At the r2SCAN+U level, CoCr3RhO12 [P-1] shows a shear modulus of 26 GPa and a Young's modulus of 61 GPa.
At the DFT-r2SCAN level, Na3MgAs [P4/nmm] shows a bulk modulus of 15 GPa.